{"compound": "PdB", "space_group": "I4/mmm", "method": "SevenNet-l3i5 (machine-learned potential)", "wavenumber of the lowest-lying optical phonon at the Brillouin zone centre (negative if imaginary) [cm-1]": 122.1}
{"compound": "PtIrMoTa", "space_group": "Pmmm, #47", "method": "GGA-PBEsol", "volume [A^3/atom]": 15.2}
{"compound": "Lu3RhNi2", "space_group": "P4/mmm", "system": "on the lattice of Sc3RhNi2", "method": "r²SCAN", "mean nearest-neighbour (NN) spacing [angstrom]": 2.735, "mean distance between the Lu site and its first-shell neighbors [angstrom]": 2.890}
{"compound": "Sn6SSe3Te2", "space_group": "Pmm2, #25", "method": "SOGGA", "formation energy per atom [eV/atom]": -0.38}
{"compound": "GaAlSc6N2", "space_group": "Fm-3m, #225", "method": "optB88-vdW", "theoretical bandgap [eV]": 0.00}
{"compound": "Cu2Y2Zn2As3P", "space_group": "Cm, #8", "system": "biaxially strained by +1% in the (001) plane", "method": "r2SCANh+SOC", "volume [A^3/atom]": 19.2}
{"compound": "Pt4S7Te", "space_group": "R3m, #160", "method": "DFT-LDA", "B_0 [GPa]": 58}
{"compound": "ZrLiRbF6", "space_group": "P312, #149", "method": "PET-MAD-S 1.6 (machine-learned potential)", "wavenumber of the lowest-lying optical phonon at the Brillouin zone centre (negative if imaginary) [cm-1]": 68.21}
{"compound": "Be3CdS3Se", "space_group": "Pmm2, #25", "system": "uniaxially strained by +3% along [100]", "method": "r²SCAN", "volume [A^3/atom]": 17.8}
{"compound": "HfSbBi", "space_group": "P4/nmm, #129", "method": "HSE", "average DOS within approximately ±0.4 eV of the Fermi level [states/eV per atom]": 0.249}
{"compound": "CaO2 (calcium peroxide)", "space_group": "Pna2_1, #33", "system": "biaxially strained by -2% in the (001) plane", "method": "BLYP", "volume [A^3/atom]": 13.1}
{"compound": "GaIn5Se3S3", "space_group": "P3m1, #156", "system": "biaxially strained by +0.75% in the (0001) plane", "method": "HSE06+D3(BJ)", "wavenumber of the lowest-lying optical phonon at the Brillouin zone centre (negative if imaginary) [cm-1]": 19.24}
{"compound": "Cu8Ru", "space_group": "I4/mmm, #139", "system": "12 GPa", "method": "HSE", "average DOS within approximately ±0.2 eV of the Fermi level [states/eV per atom]": 0.378}
{"compound": "SnRhTiLi", "space_group": "F-43m, #216", "method": "GGA-PBEsol", "remark": "without LO-TO splitting", "highest Γ-point phonon frequency [cm-1]": 417}
{"compound": "ZnAuSrSi2", "space_group": "F222, #22", "method": "r2SCAN+rVV10+SOC", "volume [A^3/atom]": 19.0}
{"compound": "ZrIrRhNi", "space_group": "Pmmm", "method": "GGA-PBEsol", "volume [A^3/atom]": 14.3}
{"compound": "WRu3", "space_group": "Pmm2", "method": "r²SCAN", "electron-phonon coupling parameter": 0.702, "300 K electron mean free path [nm]": 5.149}
{"compound": "Sc2Hf3N4", "space_group": "P-3m1", "method": "GGA-PBEsol", "B_0 [GPa]": 211}
{"compound": "Ga3AlP2Sb2", "space_group": "R3m", "system": "on the lattice of Ga3AlP2As2", "method": "DFT-LDA", "average DOS within approximately ±0.2 eV of the Fermi level [states/eV per atom]": 0.062}
{"compound": "Ir2ZnGa", "space_group": "Fm-3m", "method": "r²SCAN", "unit-cell parameter a [angstrom]": 6.017, "crystal density [g/cm3]": 15.84, "mean nearest-neighbour (NN) spacing [angstrom]": 2.605}
{"compound": "CdAu2SiTe4", "space_group": "I-42m, #121", "system": "in the Au2ZnSiTe4 lattice", "method": "r²SCAN", "mean nearest-neighbour (NN) spacing [angstrom]": 2.601, "⟨d_NN⟩ (Cd site, 4-fold coordination) [angstrom]": 2.808}
{"compound": "SnBaN2", "space_group": "P4/nmm, #129", "method": "HSE", "wavenumber of the lowest-lying optical phonon at the Brillouin zone centre (negative if imaginary) [cm-1]": 80.83}
{"compound": "Ge4S5O3", "space_group": "P1", "method": "GGA-PBEsol", "remark": "doubtful", "effective mass of electrons [mₑ]": 0.45}
{"compound": "Be2AsN3", "space_group": "Cmc21", "system": "at 10 GPa", "method": "HSE", "theoretical bandgap [eV]": 5.25}